β-Si3N4(0001) functionalized with NH2 at 6.0/nm² and NH at 6.0/nm², band of the Hf-N stretch of NH2 bonded to Hf (one mode per cell) at the reacting site before the step N-Hf(NH2)(NEtMe)2* + NH3 → N-Hf(NH2)2(NEtMe)* + HNEtMe (earlier: Hf(NEtMe)4 binds at N-H and loses NEtMe as HNEtMe, then NH3 replaces the grafted group's NEtMe with NH2, releasing HNEtMe), cell area 1.5 nm²; r2SCAN+rVV10 (remark: less sure, as it couples to atoms that were held); proportion of the band due to the named motion: 64 %
amorphous oxide of Ga and Zn in the atomic ratio 2:1, O atom (bonded to 2 Ga and 1 Zn; 2.62 Å from the defect) at an O vacancy holding one H (charge -1; as H on metal; the missing O was bonded to 2 Ga and 2 Zn; nearest metals Ga at 1.8 Å, Zn at 2.1 Å, Zn at 2.1 Å, Ga at 2.4 Å and Ga at 3.3 Å); DFT-r2SCAN (remark: such values missed their lab check; a learned potential made the glass; metals trap two of the electrons; includes a lasting rearrangement of the glass); ¹⁷O NMR quadrupolar coupling parameter C_Q: 4.84 MHz; electric-field-gradient (EFG) asymmetry η: 0.20